Simulation summary

r2SCAN shifted to the HSE06 gap predicts that B4O12Sb2Sr (C2/c, #15) has a zero-frequency electronic refractive index of 1.71, an electronic dielectric constant of 2.91, an optical constant n at 589 nm of 1.72, a Δn (long-wavelength limit) of 0.083, a birefringence at a wavelength of 589 nm of 0.086 and an Abbe's number of 59.